At the HISS level, Al on C's site in 4H-SiC (P63mc) (on the quasi-cubic site of C, net spin 1 μB at charge +2 and 2 μB at charge +1, in a metastable form at charge +1) (remark: the same atoms are lower as another defect; the spin is unsure; other motions may carry the capture; such barriers missed their lab check, and real ones can be far lower) shows a Marcus capture barrier (hole capture at charge +1) of 0.02 eV.
At the HSE06 hybrid DFT level, the Te$_{\mathrm{i}}$ defect in cadmium telluride (spin-polarized, total moment 1 μB at charge state +1 and 0 μB at charge state 0) (remark: such barriers missed their lab check, and real ones can be far lower) shows a Marcus capture barrier (hole capture at charge 0) of 0.00 eV.
According to HISS, Al on Si's site next to interstitial H in alpha-quartz SiO2 (P3221) (net spin 0 μB at charge 0 and 1 μB at charge -1) (remark: one charge is never the lowest (negative U); other motions may carry the capture; one vibration describes it poorly; the carrier changes its orbital on the way; from an extrapolated curve; such barriers missed their lab check, and real ones can be far lower) has a Marcus capture barrier (hole capture at charge -1) of 0.42 eV.
According to HSE06 hybrid DFT, F on O's site next to In on Hf's site in monoclinic HfO2 (P21/c) (on the O site with 3 Hf neighbours at a mean 2.08 Å, net spin 1 μB at charge -1 and 0 μB at charge -2) (remark: one charge is never the lowest (negative U); it has rearranged away from the named sites; one vibration describes it poorly; the host also self-traps holes; from an extrapolated curve; such barriers missed their lab check, and real ones can be far lower) has a Marcus capture barrier (hole capture at charge -2) of 0.87 eV.
At the HISS level, Bi on Ga's site in zinc-blende GaAs (F-43m) (net spin 0 μB at charge +2 and 1 μB at charge +1) (remark: such barriers missed their lab check, and real ones can be far lower) shows a Marcus capture barrier (electron capture at charge +2) of 1.94 eV, a classical capture barrier from the configuration-coordinate curves (hole capture at charge +1) of 0.26 eV and a Marcus capture barrier (hole capture at charge +1) of 0.21 eV.
At the HSE06 hybrid DFT level, the Al$_{\mathrm{Si}}$–V$_{\mathrm{N}}$ complex in beta-silicon nitride (P6$_3$/m, #176) (N site type: 3 × Si at mean 1.73 Å, spin polarization 0 μB at q = 0 and 1 μB at q = -1) (remark: such barriers missed their lab check, and real ones can be far lower) shows a Marcus capture barrier (electron capture at charge 0) of 0.27 eV, a classical capture barrier from the configuration-coordinate curves (hole capture at charge -1) of 2.20 eV and a Marcus capture barrier (hole capture at charge -1) of 1.38 eV.
At the HSE06 hybrid DFT level, the Si$_{\mathrm{Sn}}$ defect in tetragonal rutile tin dioxide (spin-polarized, total moment 1 μB at charge state +1 and 0 μB at charge state 0) (remark: the carrier changes its orbital on the way; from an extrapolated curve; such barriers missed their lab check, and real ones can be far lower) shows a Marcus capture barrier (electron capture at charge +1) of 0.27 eV, a classical capture barrier from the configuration-coordinate curves (hole capture at charge 0) of 0.10 eV and a Marcus capture barrier (hole capture at charge 0) of 0.11 eV.
At the HSE06 hybrid DFT level, the C$_{\mathrm{Al}}$–V$_{\mathrm{O}}$ complex in alpha-alumina (R-3c, #167) (total magnetic moment 0 μB for q = +3 and 1 μB for q = +2, metastable configuration at q = +3) (remark: one charge is never the lowest (negative U); the carrier changes its orbital on the way; such barriers missed their lab check, and real ones can be far lower) shows a Marcus capture barrier (electron capture at charge +3) of 0.68 eV, a classical capture barrier from the configuration-coordinate curves (hole capture at charge +2) of 0.15 eV and a Marcus capture barrier (hole capture at charge +2) of 0.12 eV.
According to HISS, the Co$_{\mathrm{Ti}}$ defect in anatase (titanium dioxide) (total magnetic moment 3 μB for q = +2 and 2 μB for q = +1, metastable configuration at q = +2) (remark: the same atoms are lower as another defect; other motions may carry the capture; such barriers missed their lab check, and real ones can be far lower) has a Marcus capture barrier (electron capture at charge +2) of 0.90 eV.
According to HSE06 hybrid DFT, Zn on In's site in bixbyite In2O3 (Ia-3) (on the In site with 6 O neighbours at a mean 2.19 Å, net spin 1 μB at charge 0 and 0 μB at charge -1, in a metastable form at charge 0) (remark: the same atoms are lower as another defect; the host also self-traps holes; such barriers missed their lab check, and real ones can be far lower) has a Marcus capture barrier (hole capture at charge -1) of 0.00 eV.
According to DD-r²SCAN, the H$_{\mathrm{i}}$ defect in rhombohedral lanthanum aluminate (R-3c, #167) (spin-polarized, total moment 1 μB at charge state 0 and 0 μB at charge state -1) (remark: one charge is never the lowest (negative U); other motions may carry the capture; one vibration describes it poorly; such barriers missed their lab check, and real ones can be far lower) has a Marcus capture barrier (hole capture at charge -1) of 0.55 eV.
At the HISS level, the N$_{\mathrm{O}}$–V$_{\mathrm{Ga}}$ complex in monoclinic gallium oxide (with the Ga site 4-coordinated by O (⟨d⟩ = 1.84 Å) and the O site 3-coordinated by Ga (⟨d⟩ = 1.87 Å), net spin moment 1 μ_B at q = +1, 2 μ_B at q = 0, q = +1 metastable) (remark: it has rearranged away from the named sites; the same atoms are lower as another defect; one charge is never the lowest (negative U); one vibration describes it poorly; other motions may carry the capture; the host also self-traps holes; from an extrapolated curve; such barriers missed their lab check, and real ones can be far lower) shows a Marcus capture barrier (hole capture at charge 0) of 0.01 eV.
At the HISS level, the Al$_{\mathrm{Y}}$ defect in cubic yttrium oxide (Y site type: 6 × O at mean 2.28 Å, spin polarization 1 μB at q = +1 and 0 μB at q = 0) (remark: the host also self-traps holes; such barriers missed their lab check, and real ones can be far lower) shows a Marcus capture barrier (hole capture at charge 0) of 0.00 eV.
At the DD-r²SCAN level, C on N's site next to a vacancy of Al in wurtzite AlN (P63mc) (net spin 0 μB at charge 0 and 1 μB at charge -1, in a metastable form at charge -1) (remark: it has rearranged away from the named sites; one charge is never the lowest (negative U); the same atoms are lower as another defect; such barriers missed their lab check, and real ones can be far lower) shows a Marcus capture barrier (electron capture at charge 0) of 0.34 eV.
At the r2SCAN meta-GGA level, Ga on Si's site next to interstitial Mn in diamond cubic Si (Fd-3m) (net spin 5 μB at charge +1 and 4 μB at charge 0) (remark: the carrier changes its orbital on the way; such barriers missed their lab check, and real ones can be far lower) shows a Marcus capture barrier (electron capture at charge +1) of 0.23 eV, a classical capture barrier from the configuration-coordinate curves (hole capture at charge 0) of 0.54 eV and a Marcus capture barrier (hole capture at charge 0) of 0.65 eV.
At the HSE06 hybrid DFT level, Nb on Zr's site in monoclinic ZrO2 (P21/c) (net spin 0 μB at charge +1 and 1 μB at charge 0) (remark: the host also self-traps holes; such barriers missed their lab check, and real ones can be far lower) shows a Marcus capture barrier (hole capture at charge 0) of 2.36 eV.